{"formula": "hexagonal WMo2Se6", "sg": "P-6m2, No. 187", "case": "+1.5% biaxial strain in the (0001) plane", "xc": "rev-vdW-DF2", "remark": "doubtful", "electron effective mass [m_e]": 0.63}
{"formula": "Ca2Co2O5", "sg": "Cc", "xc": "DFT (r2SCAN)", "net magnetization [Bohr magnetons per atom]": 0.0}
{"formula": "orthorhombic Cd5S3Te2", "sg": "Imm2, No. 44", "xc": "hybrid DFT (HSE06)", "atomic volume [A^3/atom]": 29}
{"formula": "monoclinic C5H8F4N2O", "sg": "C2/c, No. 15", "xc": "PBEsol+D3", "calculated electronic band gap [eV]": 4.3}